Calculations on CH$_{2}$NH/CoSi$_{2}$(110) with mixed Co/Si termination with rev-vdW-DF2 yield a zero-point energy change on adsorption (ΔZPE) of 0.06 eV, a net QTAIM charge on the adsorbate of -1.28 e, an adsorption-induced work function shift Δφ for a surface area of 1.21 nm² per adsorbate of -0.40 eV and an ω$_{max}$ of the adsorbate (harmonic) of 3426 cm⁻¹.
With rev-vdW-DF2, we obtain for SiH$_{3}$N(CH$_{3}$)$_{2}$* on Si-terminated IrSi(011) (setting with b < a < c) (remark: a pose with a barely broken bond is lower; some starts fell apart, so it may be short-lived) a zero-point energy change on adsorption (ΔZPE) of 0.06 eV, a net QTAIM charge on the adsorbate of -0.02 e, an adsorption-induced work function shift Δφ for a surface area of 1.57 nm² per adsorbate of -0.88 eV and an ω$_{max}$ of the adsorbate (harmonic) of 3026 cm⁻¹.
Calculations on Al(CH3)2F adsorbed on Al/Ir-terminated IrAl(110) with rev-vdW-DF2 yield a zero-point energy change on adsorption (ΔZPE) of 0.06 eV, a net QTAIM charge on the adsorbate of 0.27 e, an adsorption-induced work function shift Δφ for a surface area of 1.02 nm² per adsorbate of -0.28 eV and an ω$_{max}$ of the adsorbate (harmonic) of 3016 cm⁻¹.
Calculations on SiBr$_{3}$Cl on a tetragonal MoSi$_{2}$(110) surface terminated by both Mo and Si atoms with rev-vdW-DF2 yield a zero-point energy change on adsorption (ΔZPE) of -0.01 eV, a net QTAIM charge on the adsorbate of -0.82 e, an adsorption-induced work function shift Δφ for a surface area of 1.25 nm² per adsorbate of 0.60 eV and an ω$_{max}$ of the adsorbate (harmonic) of 484 cm⁻¹.
With rev-vdW-DF2, we obtain for H$_{2}$O* on Ni(111) a zero-point energy change on adsorption (ΔZPE) of 0.07 eV, a net QTAIM charge on the adsorbate of 0.03 e, an adsorption-induced work function shift Δφ for a surface area of 0.85 nm² per adsorbate of -0.63 eV and an ω$_{max}$ of the adsorbate (harmonic) of 3635 cm⁻¹.
With rev-vdW-DF2, we obtain for Zn(C$_{2}$H$_{5}$)(1,1,1,5,5,5-hexafluoro-2,4-pentanedionate) on the Ru(0001) surface (hfac: hexafluoroacetylacetonate) a zero-point energy change on adsorption (ΔZPE) of -0.08 eV, a net QTAIM charge on the adsorbate of -0.98 e, an adsorption-induced work function shift Δφ for a surface area of 1.59 nm² per adsorbate of -0.08 eV and an ω$_{max}$ of the adsorbate (harmonic) of 3046 cm⁻¹.
With rev-vdW-DF2, we obtain for CH3Br adsorbed on Al-terminated γ-TiAl(110) a zero-point energy change on adsorption (ΔZPE) of 0.02 eV, a net QTAIM charge on the adsorbate of -0.04 e, an adsorption-induced work function shift Δφ for a surface area of 1.37 nm² per adsorbate of -0.39 eV and an ω$_{max}$ of the adsorbate (harmonic) of 3103 cm⁻¹.
With rev-vdW-DF2, we obtain for Mo/N-terminated β-Mo$_{2}$N(001) with adsorbed MoO$_{2}$Cl a zero-point energy change on adsorption (ΔZPE) of 0.05 eV, a net QTAIM charge on the adsorbate of -1.13 e, an adsorption-induced work function shift Δφ for a surface area of 1.08 nm² per adsorbate of 0.27 eV and an ω$_{max}$ of the adsorbate (harmonic) of 722 cm⁻¹.
Calculations on MoOF$_{4}$* on Mo(110) with rev-vdW-DF2 yield a zero-point energy change on adsorption (ΔZPE) of -0.01 eV, a net QTAIM charge on the adsorbate of -2.01 e, an adsorption-induced work function shift Δφ for a surface area of 1.12 nm² per adsorbate of 0.43 eV and an ω$_{max}$ of the adsorbate (harmonic) of 607 cm⁻¹.
Calculations on C$_{2}$H$_{2}$(ads) on Si-terminated WSi$_{2}$(112), tetragonal phase with rev-vdW-DF2 yield a zero-point energy change on adsorption (ΔZPE) of 0.1 eV, a net QTAIM charge on the adsorbate of -1.74 e, an adsorption-induced work function shift Δφ for a surface area of 1.24 nm² per adsorbate of -0.22 eV and an ω$_{max}$ of the adsorbate (harmonic) of 3023 cm⁻¹.
With rev-vdW-DF2, we obtain for adsorbed Al(N(CH$_{3}$)$_{2}$)F$_{2}$ on the mixed Al–Rh-terminated (110) facet of RhAl a zero-point energy change on adsorption (ΔZPE) of 0.02 eV, a net QTAIM charge on the adsorbate of -0.32 e, an adsorption-induced work function shift Δφ for a surface area of 1.01 nm² per adsorbate of 0.02 eV and an ω$_{max}$ of the adsorbate (harmonic) of 2983 cm⁻¹.
Calculations on SiCl2I2 adsorbed on Si-terminated ZrSi2(021) (axes c < a < b) with rev-vdW-DF2 yield a zero-point energy change on adsorption (ΔZPE) of -0.01 eV, a net QTAIM charge on the adsorbate of -0.31 e, an adsorption-induced work function shift Δφ for a surface area of 0.92 nm² per adsorbate of -0.08 eV and an ω$_{max}$ of the adsorbate (harmonic) of 509 cm⁻¹.
With rev-vdW-DF2, we obtain for SiClI3 adsorbed on Si-terminated C54-TiSi2(111) a zero-point energy change on adsorption (ΔZPE) of 0.01 eV, a net QTAIM charge on the adsorbate of -0.08 e, an adsorption-induced work function shift Δφ for a surface area of 1.36 nm² per adsorbate of -0.15 eV and an ω$_{max}$ of the adsorbate (harmonic) of 526 cm⁻¹.
With rev-vdW-DF2, we obtain for CH3CHNCH3 adsorbed on Si-terminated MnP-type RhSi(011) (axes b < a < c) a zero-point energy change on adsorption (ΔZPE) of 0.05 eV, a net QTAIM charge on the adsorbate of -0.13 e, an adsorption-induced work function shift Δφ for a surface area of 1.58 nm² per adsorbate of -0.94 eV and an ω$_{max}$ of the adsorbate (harmonic) of 3041 cm⁻¹.
With rev-vdW-DF2, we obtain for the Ti(CH$_{3}$CH(CH$_{3}$)O)4 adsorbate on the Al-terminated Al$_{3}$Ti(110) slab a zero-point energy change on adsorption (ΔZPE) of 0.04 eV, a net QTAIM charge on the adsorbate of -1.96 e, an adsorption-induced work function shift Δφ for a surface area of 1.87 nm² per adsorbate of -1.04 eV and an ω$_{max}$ of the adsorbate (harmonic) of 3034 cm⁻¹.
Calculations on AlF2I adsorbed on Al/Ni-terminated NiAl(110) with rev-vdW-DF2 (remark: a bond is so stretched that an adsorbate may be little more than its pieces) yield a zero-point energy change on adsorption (ΔZPE) of 0.01 eV, a net QTAIM charge on the adsorbate of -0.18 e, an adsorption-induced work function shift Δφ for a surface area of 0.94 nm² per adsorbate of 0.25 eV and an ω$_{max}$ of the adsorbate (harmonic) of 819 cm⁻¹.
With rev-vdW-DF2, we obtain for Al(CH$_{2}$CHCH$_{2}$)(N(CH$_{3}$)$_{2}$)2(ads) on CoAl(110) with Al/Co surface termination (remark: the program warned about an electronic state) a zero-point energy change on adsorption (ΔZPE) of 0.01 eV, a net QTAIM charge on the adsorbate of -0.70 e, an adsorption-induced work function shift Δφ for a surface area of 1.6 nm² per adsorbate of -0.91 eV and an ω$_{max}$ of the adsorbate (harmonic) of 3008 cm⁻¹.
Calculations on the Al(N(CH$_{3}$)$_{2}$)2(CH3COCHCOCH3) surface species on the Al/Sc-terminated (111) facet of Al$_{3}$Sc (acac: acetylacetonate) with rev-vdW-DF2 yield a zero-point energy change on adsorption (ΔZPE) of -0.04 eV, a net QTAIM charge on the adsorbate of -1.71 e, an adsorption-induced work function shift Δφ for a surface area of 2.03 nm² per adsorbate of -0.70 eV and an ω$_{max}$ of the adsorbate (harmonic) of 3062 cm⁻¹.
Calculations on RuI$_{3}$ adspecies on the Al termination of RuAl(100) with rev-vdW-DF2 (remark: some starts fell apart, so it may be short-lived) yield a zero-point energy change on adsorption (ΔZPE) of 0.01 eV, a net QTAIM charge on the adsorbate of -3.03 e, an adsorption-induced work function shift Δφ for a surface area of 1.07 nm² per adsorbate of 1.68 eV and an ω$_{max}$ of the adsorbate (harmonic) of 160 cm⁻¹.
With rev-vdW-DF2, we obtain for Ni(CO)4 adsorbed on Ni/Si-terminated NiSi(111) (remark: some starts fell apart, so it may be short-lived) a zero-point energy change on adsorption (ΔZPE) of 0 eV, a net QTAIM charge on the adsorbate of -2.30 e, an adsorption-induced work function shift Δφ for a surface area of 1.16 nm² per adsorbate of 0.13 eV and an ω$_{max}$ of the adsorbate (harmonic) of 2069 cm⁻¹.
With rev-vdW-DF2, we obtain for SiBr$_{2}$I$_{2}$* on Si-terminated HfSi(210) (cell axes b < c < a) (remark: an adsorbate has partly split; some starts fell apart, so it may be short-lived) a zero-point energy change on adsorption (ΔZPE) of -0.03 eV, a net QTAIM charge on the adsorbate of -1.50 e, an adsorption-induced work function shift Δφ for a surface area of 1.07 nm² per adsorbate of 0.42 eV and an ω$_{max}$ of the adsorbate (harmonic) of 257 cm⁻¹.
With rev-vdW-DF2, we obtain for SiH4 adsorbed on Si-terminated NbSi2(10-12) (remark: some starts fell apart, so it may be short-lived) a zero-point energy change on adsorption (ΔZPE) of 0.02 eV, a net QTAIM charge on the adsorbate of -0.48 e, an adsorption-induced work function shift Δφ for a surface area of 1.53 nm² per adsorbate of -0.11 eV and an ω$_{max}$ of the adsorbate (harmonic) of 2091 cm⁻¹.
With rev-vdW-DF2, we obtain for CoCp2 adsorbed on Co/Si-terminated CoSi(100) a zero-point energy change on adsorption (ΔZPE) of 0.08 eV, a net QTAIM charge on the adsorbate of 0.26 e, an adsorption-induced work function shift Δφ for a surface area of 1.56 nm² per adsorbate of -1.31 eV and an ω$_{max}$ of the adsorbate (harmonic) of 3157 cm⁻¹.
Calculations on N2 adsorbed on Si-terminated PtSi(011) (axes b < a < c) with rev-vdW-DF2 yield a zero-point energy change on adsorption (ΔZPE) of 0.02 eV, a net QTAIM charge on the adsorbate of -0.03 e, an adsorption-induced work function shift Δφ for a surface area of 1.58 nm² per adsorbate of -0.01 eV and an ω$_{max}$ of the adsorbate (harmonic) of 2342 cm⁻¹.